Simulation summary

We ran PBEsol ΔSCF on r²SCAN+rVV10 geometries on a C atom (bonded to H and 2 C, and to 2 Mo of the surface) of intact adsorbed aniline on bare Mo(110) surface (adsorbed at a surface density of 0.89 × 10¹⁴ per cm²) (remark: its lab check passed, but had no case like this) and found that its carbon 1s electron binding energy below the Fermi level after calibration against a single experimental peak is 284.73 eV.
When GeH4/TiN(100), clean surface (molecular adsorption, coverage 0.86 nm⁻²) is calculated with r²SCAN+rVV10 (remark: the program warned about an electronic state), the distortion energy of the surface on adsorption is 0.01 eV, the distortion energy of the adsorbate, E_dist,ads is 0.01 eV, the ΔE_int of the deformed adsorbate and slab is -0.47 eV, the nonlocal dispersion contribution to the adsorption energy is -0.22 eV, the ΔE_ZPE on adsorption is 0.04 eV and the highest harmonic wavenumber of the adsorbate is 2165 cm^-1.
When the reaction NH2Br(g) → NH2(g) + Br(g) is calculated with PBE0-D3(BJ)//ωB97X-D3(BJ) (remark: not checked against measurements), the bond dissociation energy at 0 K is 2.13 eV.
When a Zn atom (bonded to 5 O; 2.57 Å from the defect) at interstitial H (charge -1; as a hydroxyl; nearest metals Zn at 2.4 Å, Zn at 2.6 Å, In at 2.8 Å, Zn at 3.2 Å and In at 3.3 Å) in InGaZnO4 (amorphous, low density, 5.53 g/cm³) is calculated with r2SCAN (remark: not checked against measurements; a learned potential made the glass; metals trap two of the electrons, and in HSE06 such forms are almost never as stable as charge +1; without the cell's charged background, about 0.2 eV higher per unit of positive charge; with the core hole its sign may differ), the Zn 1s BE shift (initial state only) vs. mean Zn BE of the defect-free film is -0.36 eV and the defect-induced initial-state shift in the Zn 1s binding energy of the same atom is -0.12 eV.
We ran HSE06 ΔSCF on r²SCAN geometries on an O atom (neighbours Ga at 1.84 Å (which has 4 O), In at 2.11 Å (5 O), In at 2.21 Å (6 O); 2.57 Å from the defect) at an O vacancy (charge 0; the missing O was bonded to 2 In and 2 Ga; nearest metals Ga at 1.8 Å, In at 1.9 Å, Ga at 2.2 Å, In at 2.7 Å and Ga at 3.3 Å) in amorphous oxide of In and Ga in the atomic ratio 3:1 (remark: not checked against measurements; a learned potential made the glass; it may ionize in a larger cell) and found that its O 1s XPS binding energy shift vs. the mean over O atoms in the defect-free film is 0.10 eV.
We ran HSE06 on an O vacancy in amorphous In2O3 (180-atom sample no. 3) (remark: a learned potential made the glass; not checked against measurements; the RPA puts such levels lower in energy) and found that its CTL (+2/0) depth from the CBM, most stable site at each charge is -0.58 eV.
When a C atom (in C2H6AlO; bonded to 2 H, C and Al) of the adsorbed product of the step O-AlEt2* + H2O → O-AlEt(OH)* + C2H6 (earlier: AlEt3 monomer binds at O-H and loses Et as C2H6) on α-cristobalite SiO2(101) with 4.9 single silanols per nm² (coverage 0.61 per nm²) is calculated with r²SCAN ΔSCF on r²SCAN+rVV10 geometries (remark: its lab check passed, but had no case like this; the product may have lower forms), the C 1s XPS binding energy referred to the vacuum level of the surface before adsorption and calibrated to a single measured peak is 289.06 eV.
We ran RPBE//PBE0-D3(BJ) on the gas-phase reaction MoCl4 → MoCl3 + Cl and found that its enthalpy change for the reaction at 298 K is 327.9 kJ mol⁻¹.